Within DFT-r2SCAN, Mg at the Ga position in wurtzite gallium mononitride (charge -1, C3v symmetry, local vibrational mode: the 2nd highest of 2, in a phonon gap) (remark: its lab check passed, but had no case like this) is found to have a harmonic isotopic frequency shift on replacing ²⁴Mg with ²⁶Mg at the defect's Mg site of -5.1 cm^-1.
Ga at the Hf position next to N at the O position in ordered Hf0.5Zr0.5O2 in Pc (polar orthorhombic phase, Hf and Zr in alternate (001) planes, charge +3, at a 3-fold site of O, C1 symmetry, local vibrational mode: the highest of 2 found about its light atoms) was studied in DFT-r2SCAN (remark: its lab check passed, but had no case like this; further local modes may be missing), where its harmonic wavenumber shift Δν for ¹⁵N-for-¹⁴N substitution at the defect's nitrogen atom equals -23.1 cm^-1 and its Δω_harm (¹⁶O → ¹⁸O at an O site 1.31 Å from the defect N) equals -24.5 cm^-1.
Within DFT-r2SCAN, N at the O position next to W at the In position in bixbyite indium sesquioxide in Ia-3 (charge +2, C1 symmetry, local vibrational mode: the 5th highest of 6, in a phonon gap) (remark: its lab check passed, but had no case like this) is found to have a harmonic wavenumber shift Δν for ¹⁵N-for-¹⁴N substitution at the defect's nitrogen atom of -1.2 cm^-1.
Al at the Ge position next to P at the Ge position in α-quartz germanium oxide (charge 0, C1 symmetry, local vibrational mode: the 11th highest of 12, in a phonon gap) was studied in DFT-r2SCAN (remark: its lab check passed, but had no case like this; may lie within the host's longitudinal optical band), where its Δω_harm (¹⁶O → ¹⁸O at an O site 1.73 Å from the defect Al) equals -3.8 cm^-1.
Within DFT-r2SCAN, C at the As position next to Si at the Ga position in zinc-blende gallium monoarsenide in F-43m (charge 0, C3v symmetry, local vibrational mode: the highest of 4, shared by the defect's C and Si) is found to have a Δω_harm (²⁸Si→³⁰Si at defect Si) of -3.7 cm^-1 and a harmonic vibrational frequency shift on substituting ¹³C for the defect's ¹²C of -20.5 cm^-1.
Interstitial C next to interstitial O in 4H-SiC in P63mc (4H polytype, charge -1, Cs symmetry, local vibrational mode: the 5th highest of 5 found about its light atoms, in a phonon gap) was studied in DFT-r2SCAN (remark: its lab check passed, but had no case like this), where its harmonic vibrational frequency shift on substituting ¹³C for the defect's ¹²C equals -3.7 cm^-1 and its harmonic ¹⁶O → ¹⁸O isotope shift for the defect O atom equals -2.6 cm^-1.
Within DFT-r2SCAN, Be at the In position next to O at the P position in cubic indium monophosphide in F-43m (charge +2, Cs symmetry, local vibrational mode: the 2nd highest of 8 found about its light atoms) is found to have a harmonic ¹⁶O → ¹⁸O isotope shift for the defect O atom of -13.2 cm^-1.
N at the O position next to Sc at the Hf position in ferroelectric orthorhombic hafnium dioxide (charge +2, at a 3-fold site of O, C1 symmetry, local vibrational mode: the only one) was studied in DFT-r2SCAN (remark: its lab check passed, but had no case like this), where its harmonic wavenumber shift Δν for ¹⁵N-for-¹⁴N substitution at the defect's nitrogen atom equals -20.2 cm^-1.
Within DFT-r2SCAN, Si at the La position next to Zr at the La position in hexagonal lanthanum(III) oxide (charge +2, C1 but nearly Cs symmetry, local vibrational mode: the 2nd highest of 4 found about its light atoms) (remark: its lab check passed, but had no case like this) is found to have a Δω_harm (²⁸Si→³⁰Si at defect Si) of -11.8 cm^-1.
Within DFT-r2SCAN, Si at the Al position next to a missing Al atom in 2H-aluminium nitride (charge 0, C1 symmetry, local vibrational mode: the only one, mainly a stretch of N-Si) is found to have a Δω_harm (²⁸Si→³⁰Si at defect Si) of -6.9 cm^-1 and a harmonic wavenumber shift Δν for ¹⁵N-for-¹⁴N substitution at one nitrogen atom 1.69 Å from the defect's silicon of -22.0 cm^-1.
Cd at the Ga position next to O at the P position in zinc-blende gallium monophosphide (charge -2, Cs symmetry, local vibrational mode: the only one) was studied in DFT-r2SCAN, where its harmonic ¹⁶O → ¹⁸O isotope shift for the defect O atom equals -33.4 cm^-1.